Calculated properties

At the DFT-HSE06 level, SnGeSe₂ (space group Cm) shows a calculated band gap of 0.33 eV.